* Cu3Hg2Ga3Si4Te16 in P-4, temperature: 600, bands: hse06, carriers: electrons, doping: 19: phonons at Γ and the response to a field (r2SCAN) static relative permittivity supplied to AMSET 13.2, effective polar-mode energy E<sub>po</sub> 15 meV
* half-Heusler ScPdBi, temperature: 300, bands: hse06, carriers: holes, doping: 19: phonons at Γ and the response to a field (r2SCAN) static relative permittivity supplied to AMSET 25.4, effective polar-mode energy E<sub>po</sub> 25 meV
* tetragonal Ag<sub>2</sub>ZnSiTe<sub>4</sub> in I-4, temperature: 900, bands: hse06, carriers: holes, doping: 19: phonons at Γ and the response to a field (r2SCAN+rVV10) static relative permittivity supplied to AMSET 11.1, effective polar-mode energy E<sub>po</sub> 22 meV
* monoclinic Rb<sub>2</sub>TlGaSn<sub>4</sub> in Cc, temperature: 600, bands: hse06, carriers: holes, doping: 19: phonons at Γ and the response to a field (r2SCAN) static relative permittivity supplied to AMSET 32.9, effective polar-mode energy E<sub>po</sub> 7 meV
* monoclinic Ba<sub>2</sub>SrC<sub>4</sub>N<sub>2</sub> in P2<sub>1</sub>/c, temperature: 900, bands: hse06, carriers: electrons, doping: 19: phonons at Γ and the response to a field (r2SCAN) static relative permittivity supplied to AMSET 16.8, effective polar-mode energy E<sub>po</sub> 34 meV
* cubic LiHfPdIn in F-43m, temperature: 600, bands: hse06, carriers: holes, doping: 19: phonons at Γ and the response to a field (r2SCAN) static relative permittivity supplied to AMSET 26.4, effective polar-mode energy E<sub>po</sub> 24 meV
* MgZnAsBr in P-3m1, temperature: 900, bands: hse06, carriers: electrons, doping: 19: phonons at Γ and the response to a field (r2SCAN) static relative permittivity supplied to AMSET 13.6, effective polar-mode energy E<sub>po</sub> 32 meV
* chalcopyrite CdSiSb<sub>2</sub>, temperature: 600, bands: hse06, carriers: electrons, doping: 19: phonons at Γ and the response to a field (r2SCAN) static relative permittivity supplied to AMSET 16.3, effective polar-mode energy E<sub>po</sub> 17 meV